DFT results

r2SCAN predicts that FeCoSn₂ in P2/m has a number of 3d electrons per iron atom in filled states of 6.8, an occupied Fe 3d band centre relative to E_F of -2.86 eV, a number of 3d electrons per cobalt atom in filled states of 8.0, an occupied Co 3d band centre relative to E_F of -2.09 eV, a number of 5s electrons per tin atom in filled states of 1.5 and an occupied Sn 5s band centre relative to E_F of -8.02 eV.
r2SCAN gives Li₂MgNpSe₄ in P2/m a number of 6d electrons per neptunium atom in filled states of 2.3, a number of 5f electrons per neptunium atom in filled states of 4.0, a VBM-referenced center of mass of the occupied Np 5f partial DOS of -0.83 eV, a number of 4p electrons per selenium atom in filled states of 4.9 and a VBM-referenced center of mass of the occupied Se 4p partial DOS of -1.93 eV.
r2SCAN+rVV10 gives C₁₅H₁₃ClI₂N₂O₃ in P1̄ a number of 2p electrons per nitrogen atom in filled states of 3.3, a VBM-referenced center of mass of the occupied N 2p partial DOS of -5.83 eV, a number of 5p electrons per iodine atom in filled states of 4.9, a VBM-referenced center of mass of the occupied I 5p partial DOS of -1.95 eV, a number of 3p electrons per chlorine atom in filled states of 5.1 and a VBM-referenced center of mass of the occupied Cl 3p partial DOS of -3.61 eV.
r2SCAN gives Ca2RhPt3Sb4 in P-4m2 a number of 4d electrons per rhodium atom in filled states of 8.6, an occupied Rh 4d band centre relative to E_F of -2.31 eV, a number of 5d electrons per platinum atom in filled states of 9.2, an occupied Pt 5d band centre relative to E_F of -3.79 eV, a number of 5s electrons per antimony atom in filled states of 1.7 and an occupied Sb 5s band centre relative to E_F of -10.07 eV.
r2SCAN gives Ba₂CuAu₆Bi in C2/m a number of 6s electrons per bismuth atom in filled states of 1.9, an occupied Bi 6s band centre relative to E_F of -11.00 eV, a number of 6p electrons per bismuth atom in filled states of 3.9 and an occupied Bi 6p band centre relative to E_F of -2.84 eV.
r2SCAN+rVV10 predicts that SrAgScTe₂Se in Cmcm has a number of 4d electrons per silver atom in filled states of 9.8, a VBM-referenced center of mass of the occupied Ag 4d partial DOS of -4.53 eV, a number of 3d electrons per scandium atom in filled states of 1.7, a VBM-referenced center of mass of the occupied Sc 3d partial DOS of -2.52 eV, a number of 5s electrons per tellurium atom in filled states of 1.8 and a VBM-referenced center of mass of the occupied Te 5s partial DOS of -11.04 eV.
r2SCAN gives HfCoCuAl in P-3m1 a number of 3p electrons per aluminum atom in filled states of 2.6 and an occupied Al 3p band centre relative to E_F of -3.12 eV.
r2SCAN predicts that AgFeOSe in P4/nmm has a number of 4d electrons per silver atom in filled states of 9.8, a VBM-referenced center of mass of the occupied Ag 4d partial DOS of -4.03 eV, a number of 3d electrons per iron atom in filled states of 6.0, a VBM-referenced center of mass of the occupied Fe 3d partial DOS of -4.84 eV, a number of 2p electrons per oxygen atom in filled states of 5.2 and a VBM-referenced center of mass of the occupied O 2p partial DOS of -5.32 eV.
r2SCAN predicts that Mn₂Co in Pnma has a number of 3d electrons per manganese atom in filled states of 5.7, an occupied Mn 3d band centre relative to E_F of -3.02 eV, a number of 3d electrons per cobalt atom in filled states of 7.9 and an occupied Co 3d band centre relative to E_F of -2.26 eV.
r2SCAN gives Ag₁₄AuBi in Amm2 a number of 6p electrons per bismuth atom in filled states of 3.7 and an occupied Bi 6p band centre relative to E_F of -3.81 eV.
r2SCAN+rVV10 predicts that Ba₂Ag₃ZnBi₄ in P4̄m2 has a number of 6s electrons per bismuth atom in filled states of 1.9, an occupied Bi 6s band centre relative to E_F of -11.17 eV, a number of 6p electrons per bismuth atom in filled states of 4.1 and an occupied Bi 6p band centre relative to E_F of -2.73 eV.
r2SCAN predicts that Pd₁₂Sn₃Si in P4/mmm has a number of 3p electrons per silicon atom in filled states of 2.5 and an occupied Si 3p band centre relative to E_F of -4.47 eV.
r2SCAN gives Y₂Ir₂Ga in Immm a number of 4p electrons per gallium atom in filled states of 2.3 and an occupied Ga 4p band centre relative to E_F of -3.44 eV.
r2SCAN gives Cs₂Cu₂CrS₄ in P4₂/mcm a number of 5p electrons per cesium atom in filled states of 6.0, a VBM-referenced center of mass of the occupied Cs 5p partial DOS of -9.28 eV, a number of 3d electrons per copper atom in filled states of 9.7, a VBM-referenced center of mass of the occupied Cu 3d partial DOS of -2.33 eV, a number of 3d electrons per chromium atom in filled states of 4.9 and a VBM-referenced center of mass of the occupied Cr 3d partial DOS of -2.95 eV.
r2SCAN+rVV10 predicts that C₄H₁₀Cl₂N₂NiO₂ in P2₁/c has a number of 2p electrons per nitrogen atom in filled states of 3.6, a VBM-referenced center of mass of the occupied N 2p partial DOS of -4.14 eV, a number of 1s electrons per hydrogen atom in filled states of 0.5, a VBM-referenced center of mass of the occupied H 1s partial DOS of -5.97 eV, a number of 3d electrons per nickel atom in filled states of 8.3 and a VBM-referenced center of mass of the occupied Ni 3d partial DOS of -1.31 eV.
r2SCAN gives BaSr₃Np₂N₆ in C2/m a number of 5p electrons per barium atom in filled states of 5.9, a VBM-referenced center of mass of the occupied Ba 5p partial DOS of -12.68 eV, a number of 6d electrons per neptunium atom in filled states of 1.9, a VBM-referenced center of mass of the occupied Np 6d partial DOS of -2.92 eV, a number of 5f electrons per neptunium atom in filled states of 3.8 and a VBM-referenced center of mass of the occupied Np 5f partial DOS of -1.18 eV.
r2SCAN predicts that Sc₆Co₅Ru in Immm has a number of 3d electrons per scandium atom in filled states of 2.0, an occupied Sc 3d band centre relative to E_F of -1.64 eV, a number of 3d electrons per cobalt atom in filled states of 7.9, an occupied Co 3d band centre relative to E_F of -1.55 eV, a number of 4d electrons per ruthenium atom in filled states of 7.6 and an occupied Ru 4d band centre relative to E_F of -1.84 eV.
r2SCAN gives alpha-ZnP₂O₆ a number of 3d electrons per zinc atom in filled states of 10, a VBM-referenced center of mass of the occupied Zn 3d partial DOS of -3.25 eV, a number of 3p electrons per phosphorus atom in filled states of 1.1, a VBM-referenced center of mass of the occupied P 3p partial DOS of -5.90 eV, a number of 2p electrons per oxygen atom in filled states of 5.1 and a VBM-referenced center of mass of the occupied O 2p partial DOS of -3.10 eV.
r2SCAN+rVV10 predicts that C2H3N3OS in P-1 has a number of 2p electrons per carbon atom in filled states of 2.0, a VBM-referenced center of mass of the occupied C 2p partial DOS of -6.67 eV, a number of 1s electrons per hydrogen atom in filled states of 0.5, a VBM-referenced center of mass of the occupied H 1s partial DOS of -8.69 eV, a number of 2p electrons per oxygen atom in filled states of 4.7 and a VBM-referenced center of mass of the occupied O 2p partial DOS of -4.18 eV.
r2SCAN predicts that Hf3Zr2Mn in Cmmm has a number of 5d electrons per hafnium atom in filled states of 3.0, an occupied Hf 5d band centre relative to E_F of -1.76 eV, a number of 4d electrons per zirconium atom in filled states of 3.1, an occupied Zr 4d band centre relative to E_F of -1.49 eV, a number of 3d electrons per manganese atom in filled states of 6.0 and an occupied Mn 3d band centre relative to E_F of -1.29 eV.
r2SCAN gives Sr2Pt3O8 in R-3m a number of 5d electrons per platinum atom in filled states of 7.6, a VBM-referenced center of mass of the occupied Pt 5d partial DOS of -4.23 eV, a number of 2p electrons per oxygen atom in filled states of 5.0 and a VBM-referenced center of mass of the occupied O 2p partial DOS of -4.05 eV.
r2SCAN+rVV10 predicts that Ba₂TiS₄ in P2₁/c has a number of 5p electrons per barium atom in filled states of 6.0, a VBM-referenced center of mass of the occupied Ba 5p partial DOS of -11.91 eV, a number of 3d electrons per titanium atom in filled states of 2.7, a number of 3p electrons per sulfur atom in filled states of 5.0 and a VBM-referenced center of mass of the occupied S 3p partial DOS of -1.55 eV.
r2SCAN gives Sr3Pt4In4 in Immm a number of 5d electrons per platinum atom in filled states of 9.3, an occupied Pt 5d band centre relative to E_F of -2.88 eV, a number of 5s electrons per indium atom in filled states of 1.3, an occupied In 5s band centre relative to E_F of -5.68 eV, a number of 5p electrons per indium atom in filled states of 2.2 and an occupied In 5p band centre relative to E_F of -2.93 eV.
r2SCAN predicts that Na14Ba14CaN6 in Fm-3m has a number of 5p electrons per barium atom in filled states of 6.0, an occupied Ba 5p band centre relative to E_F of -14.16 eV, a number of 2p electrons per nitrogen atom in filled states of 4.7 and an occupied N 2p band centre relative to E_F of -2.07 eV.
r2SCAN gives BaGa2Al4 in Cmmm a number of 3p electrons per aluminum atom in filled states of 2.1 and an occupied Al 3p band centre relative to E_F of -4.10 eV.
r2SCAN predicts that Li₂BeGeO₄ in I4̄ has a number of 4s electrons per germanium atom in filled states of 0.6, a VBM-referenced center of mass of the occupied Ge 4s partial DOS of -6.33 eV, a number of 4p electrons per germanium atom in filled states of 1.0, a VBM-referenced center of mass of the occupied Ge 4p partial DOS of -3.44 eV, a number of 2p electrons per oxygen atom in filled states of 5.1 and a VBM-referenced center of mass of the occupied O 2p partial DOS of -1.75 eV.
r2SCAN predicts that KNa4GaO4 in Pbca has a number of 3p electrons per potassium atom in filled states of 6.0, a VBM-referenced center of mass of the occupied K 3p partial DOS of -12.43 eV, a number of 4s electrons per gallium atom in filled states of 0.7, a VBM-referenced center of mass of the occupied Ga 4s partial DOS of -7.29 eV, a number of 4p electrons per gallium atom in filled states of 0.9 and a VBM-referenced center of mass of the occupied Ga 4p partial DOS of -2.00 eV.
r2SCAN+rVV10 predicts that (H3O)Al(H5O2)F5·2H2O in Pc has a number of 3p electrons per aluminum atom in filled states of 0.5, a VBM-referenced center of mass of the occupied Al 3p partial DOS of -3.54 eV, a number of 2p electrons per oxygen atom in filled states of 5.0, a VBM-referenced center of mass of the occupied O 2p partial DOS of -3.17 eV, a number of 1s electrons per hydrogen atom in filled states of 0.4 and a VBM-referenced center of mass of the occupied H 1s partial DOS of -6.21 eV.
r2SCAN predicts that Sr₃Cu₂Ga₇ in R3̄m has a number of 3d electrons per copper atom in filled states of 9.7, an occupied Cu 3d band centre relative to E_F of -3.29 eV, a number of 4s electrons per gallium atom in filled states of 1.2, an occupied Ga 4s band centre relative to E_F of -6.07 eV, a number of 4p electrons per gallium atom in filled states of 2.5 and an occupied Ga 4p band centre relative to E_F of -2.80 eV.
r2SCAN gives CeIr₃B₂ in P6/mmm a number of 5d electrons per cerium atom in filled states of 2.3, an occupied Ce 5d band centre relative to E_F of -3.26 eV, a number of 4f electrons per cerium atom in filled states of 1.1, an occupied Ce 4f band centre relative to E_F of -0.89 eV, a number of 5d electrons per iridium atom in filled states of 7.8 and an occupied Ir 5d band centre relative to E_F of -3.90 eV.
r2SCAN predicts that Fe₆IrGe in P4/mmm has a number of 4p electrons per germanium atom in filled states of 3.4 and an occupied Ge 4p band centre relative to E_F of -4.61 eV.
r2SCAN+rVV10 predicts that Na3MnTi2Te6 in C2/m has a number of 3d electrons per manganese atom in filled states of 5.4, a VBM-referenced center of mass of the occupied Mn 3d partial DOS of -3.54 eV, a number of 3d electrons per titanium atom in filled states of 2.7, a VBM-referenced center of mass of the occupied Ti 3d partial DOS of -2.21 eV, a number of 5s electrons per tellurium atom in filled states of 1.8 and a VBM-referenced center of mass of the occupied Te 5s partial DOS of -11.19 eV.